{"formula": "Ge", "sg": "Fd-3m", "case": "Sb on Ge's site at the intrinsic stacking fault on (111), charge 0, with its carrier, as in a heavily doped crystal, relative to its site in the bulk", "xc": "r2SCAN (VASP)", "remark": "not checked against measurements", "relative energy of the site with local hexagonal stacking at a distance of 0.4 Å from the middle of the fault [eV]": -0.073, "relative energy of the site with local hexagonal stacking at a distance of 2.9 Å from the middle of the fault [eV]": -0.050, "site energy at 3.7 Å from the fault center (cubic stacking) [eV]": -0.033, "site energy at 10.3 Å from the fault center (cubic stacking) [eV]": -0.003}
{"formula": "silicon carbide (SiC)", "sg": "#186", "case": "substitutional N on the C site at the (5,3) triple Shockley stacking fault on the (0001) plane, 4H polytype, Zhdanov notation read toward the Si face, charge state +1, relative to its bulk h site on the lower-energy side of the polar fault", "xc": "HSE06 on r2SCAN geometries (VASP)", "remark": "not checked against measurements; uncertain by about 0.01 eV from the potential step across the fault", "E_seg (cubic stacking, 0.9 Å from the fault midplane toward the cation face) [eV]": 0.242, "site energy at 1.6 Å from the fault center toward the anion face (cubic stacking) [eV]": 0.155, "site energy at 4.1 Å from the fault center toward the anion face (cubic stacking) [eV]": 0.090}
{"formula": "gallium arsenide (GaAs)", "sg": "#216", "case": "germanium replacing gallium at the intrinsic stacking fault on the (111) plane, charge state +1, relative to its bulk site on the lower-energy side of the polar fault", "xc": "PBEsol on rescaled r2SCAN geometries (VASP)", "remark": "not checked against measurements; uncertain by about 0.005 eV from the potential step across the fault", "segregation energy in a hexagonally stacked layer 0.4 Å from the fault centre towards the cation face [eV]": -0.006, "E_site (hexagonal stacking, 2.9 Å from the fault midplane toward the anion face) [eV]": 0.001, "E_seg (cubic stacking, 3.7 Å from the fault midplane toward the cation face) [eV]": -0.005}
{"formula": "silicon (Si)", "sg": "#227", "case": "Pt interstitial at the (111) ISF, defect charge 0, most favorable bulk site taken as zero", "xc": "r2SCAN (VASP)", "remark": "not checked against measurements", "E_seg (0.0 Å from the fault midplane, coordinated by 6 Si) [eV]": -0.425, "E_seg (1.6 Å from the fault midplane, coordinated by 6 Si) [eV]": -0.199, "E_seg (3.0 Å from the fault midplane, coordinated by 6 Si) [eV]": -0.200}